1. the reaction SiH3CH3* → SiH2CH3* + H* on Co/Si-terminated CoSi(100) precovered with 2.6 acac per nm², 1.56 nm² cell, acac: acetylacetonate: RPBE//rev-vdW-DF2 (remark: the reactant is unbound in this method, so this means little; the top lies below the separated reactants or products) activation energy from the adsorbed reactant 0.24 eV
2. surface reaction Mo(NH)(PF3)3(ads) → Mo(NH)(PF3)2(ads) + PF3(ads) on Mo/N-terminated β-Mo2N(001): r2SCAN+rVV10//rev-vdW-DF2 (remark: the same calculation in rev-vdW-DF2 missed its lab check; only an estimate, as no saddle converged; the top lies below the separated reactants or products) activation energy from the adsorbed reactant -0.09 eV
3. reaction SiH3N(CH3)2* → N(CH3)2* + SiH3* on Ni/Si-terminated NiSi(111) precovered with 1.9 (EtCp) per nm², in-plane cell area 1.54 nm²: optB88-vdW//rev-vdW-DF2 (remark: the same calculation in rev-vdW-DF2 missed its lab check on clean surfaces' barriers) activation energy from the adsorbed reactant 0.31 eV
4. the reaction Al(CH3)2Cl* → Al(CH3)Cl* + CH3* on Al/Ni-terminated NiAl(110) precovered with 7.5 CH3 per nm², 0.94 nm² cell: optB88-vdW//rev-vdW-DF2 (remark: the same calculation in rev-vdW-DF2 missed its lab check on clean surfaces' barriers; an adsorbed state may be short-lived; the layer has a lower arrangement that the search missed; the barrier may be far too high, as the path may not begin at the reactant's lowest pose; the saddle has no imaginary mode on a rigid slab; the layer rearranges into a higher form than its reference, and a lower one may exist) activation energy from the adsorbed reactant 1.26 eV